Computed values

According to DFT (r2SCAN), Se-site As (AsSe) (site 2 of 2) in Cd$_{3}$S$_{2}$Se in P3m1 (25% As-doped) (remark: doubtful: the moment doesn't fit the electron count, so bands are partly filled on this k-mesh) has a calculated energy separation between the highest filled and lowest empty states of 0.000 eV.
According to DFT (PBEsol), the (100) surface of LaCuOSe in P4/nmm (6.0 Å film) has a VBM depth below vacuum of 3.34 eV.
According to r²SCAN+D3(BJ), the (11-20) surface of Li3As in P6/mmm (4.5 Å film) has a CBM depth below vacuum of 2.12 eV.
According to PET-OMAD-S (machine-learned potential), InGaP2 in Pmn21 has an atomic volume of 22.6 Å³/atom.